r2SCAN meta-GGA run on Ba3ZnO4 in Pmm2, orthorhombic finished: ρ_calc = 6.05 g/cc, decomposition energy (negative if stable) = 99 meV per atom, cohesive energy (E_coh) = 4.80 eV/atom
r2SCAN meta-GGA run on ErRuH5 in C2/m, monoclinic finished: formation energy = -0.50 eV/atom
r2SCAN meta-GGA run on Ca3N2 in R-3c finished: formation energy = -0.94 eV/atom [experiment: Ca3N2 (Ia-3): formation enthalpy -436 kJ/mol, or -0.904 eV/atom (298 K)]
r2SCAN+U run on Ni5O6 in C2/m, monoclinic finished: V/N = 9.6 Å³/atom
HSE06 hybrid DFT run on SrLaAlGeO6 in R3 finished: calculated smallest direct gap = 5.25 eV, calculated energy gap including spin-orbit interaction = 5.25 eV
r2SCAN meta-GGA run on SrHfPd2 in P4/mmm, tetragonal finished: ρ_calc = 9.17 g/cc, cohesive energy (E_coh) = 4.71 eV/atom, N(E_F) = 0.543 per eV per atom
HSE06 hybrid DFT run on In4Ga2O9 in Cmcm, orthorhombic finished: magnetic moment = 0.00 μB per atom
r2SCAN meta-GGA run on MnN in P4/mmm finished: area-weighted mean surface energy from the Wulff construction = 0.37 J/m², Wulff area fraction of the main facet family = 70 %, flatness of the equilibrium crystal habit = 4.73, elongation of the crystal's equilibrium form = 1
r2SCAN meta-GGA run on TcPt4 in R-3m, rhombohedral finished: ρ_calc = 19.38 g/cc, decomposition energy (negative if stable) = 68 meV per atom, cohesive energy (E_coh) = 5.88 eV/atom, N(E_F) = 1.31 per eV per atom
DFT (PBEsol) run on NaCaTa2N4(01-18) slab in R-3m, rhombohedral finished: specific surface energy = 0.94 J/m²
r2SCAN+rVV10 run on SrSnN2 in R-3m, rhombohedral finished: ρ_calc = 6.80 g/cc, decomposition energy (negative if stable) = 61 meV per atom, cohesive energy (E_coh) = 4.26 eV/atom
r2SCAN meta-GGA run on Sr11Pb4Ti10O35 in P1, triclinic finished: magnetic moment = 0.00 μB per atom
HSE06 hybrid DFT run on CuZn2AlSe4 in I-42m, tetragonal finished: formation energy = -0.84 eV/atom
r2SCAN+rVV10 run on Mn(SCN)2 in C2/m, monoclinic finished: interlayer slip barrier per unit area = 3.45 meV/Å², interlayer slip barrier (harder-to-shear interface if there are two) = 3.45 meV/Å²
r2SCAN meta-GGA run on ScInTeO6 in P321, trigonal finished: magnetic moment = 0.00 μB per atom
HSE06 hybrid DFT run on AgTiTaO5 in P-1 finished: magnetic moment = 0.00 μB per atom
DFT (PBEsol) run on Pd2HfGa(10-13) slab in P63/mmc, hexagonal finished: workfunction = 4.24 eV
r2SCAN meta-GGA run on Dy3Ni7B2 in P63/mmc, hexagonal finished: ρ_calc = 9.83 g/cc, decomposition energy (negative if stable) = -19 meV per atom, N(E_F) = 0.47 per eV per atom
HSE06 hybrid DFT run on ZnBeS2 in Pca21, orthorhombic finished: magnetic moment = 0.00 μB per atom
r2SCAN meta-GGA run on Fe3Pd in P4/mmm finished: formation energy = -0.05 eV/atom
r2SCANh run on Na3LiW4Mo2Se8 in P-1, triclinic finished: V/N = 20.2 Å³/atom
r2SCAN meta-GGA run on W10Ge10Si9(001) slab in P-4, tetragonal finished: workfunction = 4.64 eV
r2SCAN meta-GGA run on Zn7Ga14Ge10N32 in Pm finished: compression modulus = 182 GPa
r2SCAN+rVV10 run on Pb3Ir2S3(11-20) slab in R-3, rhombohedral finished: specific surface energy = 0.91 J/m²